Calculated properties

rSCAN run on Si6C3SnGe2 (Fmm2) (remark: doubtful: it includes the strain energy of another functional's geometry) finished: enthalpy of mixing ΔH_mix from the Fmm2 end members Si2CSn and Si2CGe = -0.005 meV per atom